DFT results

| Formula | Space group | System | Theory | Shear modulus [GPa] | Young's modulus [GPa] | experiment |
|---|---|---|---|---|---|---|
| CaGaF5 | C2/c | no spin | r2SCAN+U | 35.4 | 93 | - |
| Cs2MgCl4 | Fd-3m | - | r2SCAN meta-GGA | 6 | 16 | - |
| CoO2 | Pnnm | - | r2SCAN+U | 152 | 378 | - |
| WSe2 | C2/m | - | r2SCAN+rVV10 | 28 | 71 | WSe2 (P63/mmc): Young's modulus 258.6 GPa (monolayer) |